Calculated properties

According to PBEsol, HfCrN<sub>2</sub> (P-6m2) has a net spin moment of 0.42 μ_B/atom.

According to optB86b-vdW, an isolated sheet of VSnSe<sub>4</sub> (+1.5% biaxial strain in its plane) has a net spin moment of 0.14 μ_B/atom.

According to LDA (VWN), Re<sub>4</sub>STe<sub>7</sub> (P3m1) (remark: doubtful) has a net spin moment of 0.00 μ_B/atom.

According to PBE, CoPtPdMn (Pmmm) (remark: not the ground state) has a net spin moment of 1.52 μ_B/atom.